First-principles data

Calculations on the reaction Ta(NH3)Cp(CO)4* → TaCp(CO)4* + NH3* on N-terminated ε-TaN(10-11) with rev-vdW-DF2 yield a d(Ta–N) at the transition state for the bond being cleaved of 3.47 Å, a modulus of the imaginary harmonic frequency of the transition structure on a rigid slab of 95 cm⁻¹, a net charge on the adsorbate at the saddle point (Bader partitioning) of -3.14 e and a zero-point energy correction to the forward activation energy of -0.07 eV.